- Cs2K(CO3)2 (C2/m): DFT (r2SCAN) number of electrons in occupied 5p states per Cs atom 5.9, barycentre of the filled part of the Cs 5p band referenced to the Fermi energy -7.04 eV, number of electrons in occupied 3p states per K atom 6.0, barycentre of the filled part of the K 3p band referenced to the Fermi energy -12.09 eV, number of electrons in occupied 2p states per C atom 1.4, barycentre of the filled part of the C 2p band referenced to the Fermi energy -5.87 eV
- La₂Ni₂Te (P6̄m2): r²SCAN+rVV10 number of electrons in occupied 5d states per La atom 2.1, barycentre of the filled part of the La 5d band referenced to the Fermi energy -2.56 eV, number of electrons in occupied 4f states per La atom 0.2, barycentre of the filled part of the La 4f band referenced to the Fermi energy -1.96 eV, number of electrons in occupied 3d states per Ni atom 8.9, barycentre of the filled part of the Ni 3d band referenced to the Fermi energy -1.87 eV
- VNi₆Ga (P4/mmm): DFT (r2SCAN) number of electrons in occupied 3d states per V atom 3.9, barycentre of the filled part of the V 3d band referenced to the Fermi energy -2.93 eV, number of electrons in occupied 3d states per Ni atom 8.8, barycentre of the filled part of the Ni 3d band referenced to the Fermi energy -2.19 eV, number of electrons in occupied 4s states per Ga atom 1.3, barycentre of the filled part of the Ga 4s band referenced to the Fermi energy -7.64 eV
- HfPdPtIn (F-43m): DFT (r2SCAN) number of electrons in occupied 5s states per In atom 1.1, barycentre of the filled part of the In 5s band referenced to the Fermi energy -6.81 eV, number of electrons in occupied 5p states per In atom 2.4, barycentre of the filled part of the In 5p band referenced to the Fermi energy -3.67 eV
- Mg₁₇PdAl₁₁ (Cm): DFT (r2SCAN) number of electrons in occupied 4d states per Pd atom 9.5, barycentre of the filled part of the Pd 4d band referenced to the Fermi energy -3.71 eV, number of electrons in occupied 3p states per Al atom 3.1, barycentre of the filled part of the Al 3p band referenced to the Fermi energy -3.17 eV
- K₂ScCl₅ (Pnma): r²SCAN+rVV10 number of electrons in occupied 3p states per K atom 6.0, occupied K 3p band centre relative to the VBM -11.42 eV, number of electrons in occupied 3d states per Sc atom 1.5, number of electrons in occupied 3p states per Cl atom 5.6, occupied Cl 3p band centre relative to the VBM -1.31 eV
- LaMg₂Cu₂ (C2/m): DFT (r2SCAN) number of electrons in occupied 5d states per La atom 2.7, barycentre of the filled part of the La 5d band referenced to the Fermi energy -1.92 eV, number of electrons in occupied 4f states per La atom 0.2, barycentre of the filled part of the La 4f band referenced to the Fermi energy -1.60 eV, number of electrons in occupied 3d states per Cu atom 9.8, barycentre of the filled part of the Cu 3d band referenced to the Fermi energy -3.30 eV
- Sr₂CaPd (Pnma): DFT (r2SCAN) number of electrons in occupied 4d states per Pd atom 9.7, barycentre of the filled part of the Pd 4d band referenced to the Fermi energy -2.82 eV
- Sr₂AgAu₄Ge₃ (P4̄m2): DFT (r2SCAN) number of electrons in occupied 4p states per Ge atom 3.3, barycentre of the filled part of the Ge 4p band referenced to the Fermi energy -3.11 eV
- rubidium hexafluorobismuthate (R3̄): DFT (r2SCAN) number of electrons in occupied 2p states per F atom 5.6, occupied F 2p band centre relative to the VBM -0.91 eV
- Ti₈C₄N₃ (C2/m): DFT (r2SCAN) number of electrons in occupied 3d states per Ti atom 2.6, barycentre of the filled part of the Ti 3d band referenced to the Fermi energy -3.31 eV, number of electrons in occupied 2p states per C atom 3.4, barycentre of the filled part of the C 2p band referenced to the Fermi energy -3.63 eV, number of electrons in occupied 2p states per N atom 4.2, barycentre of the filled part of the N 2p band referenced to the Fermi energy -4.95 eV
- W₆Mo₃Cr (P2₁/m): DFT (r2SCAN) number of electrons in occupied 5d states per W atom 4.9, barycentre of the filled part of the W 5d band referenced to the Fermi energy -3.12 eV, number of electrons in occupied 4d states per Mo atom 5.2, barycentre of the filled part of the Mo 4d band referenced to the Fermi energy -3.08 eV, number of electrons in occupied 3d states per Cr atom 5.2, barycentre of the filled part of the Cr 3d band referenced to the Fermi energy -2.21 eV